β-Si₃N₄, Ti in an interstitial position, net spin 2 μB at charge 0 and 1 μB at charge -1, in a metastable form at charge -1 by r2SCAN + one-dimensional multiphonon theory with HSE06 coupling (remark: one charge is never the lowest (negative U); such values missed their lab check badly, and real capture can be far faster) -> direct multiphonon-emission cross section for conduction-band electron capture at 300 K, q = 0 4.5e-17 cm²